Simulation summary

At the hybrid DFT (HSE06) level, the (110) surface of WIr (P4/mmm) (11.7 Å film) shows a mean density of states in a window of roughly ±0.2 eV centred on E_F of 0.474 states/eV per atom.
At the PBEsol+DMFT level, iodine substituting for selenium (ISe) (next to 1 Mn and 3 Sb) in MnSb4Se7 (C2/m) (1/21 substitution) (remark: not the ground state) shows a maximum long-time d-shell magnetic moment in the paramagnetic phase of 4.770 Bohr magnetons and a maximum instantaneous local moment of a d shell of 4.796 Bohr magnetons.
According to DFT (r2SCAN), the (100) surface plane of Bi2CuU (P4/nmm) (film 6.8 angstroms in thickness) (remark: not the ground state) has a net magnetization of 0.67 μB/atom.
According to optPBE-vdW, La2PSe (C2/c) has a mean density of states in a window of roughly ±0.4 eV centred on E_F of 0.443 states/eV per atom.